DFT results

## AlIrF6 (space group No. 148)
DFT (PBEsol) results
static εr: 5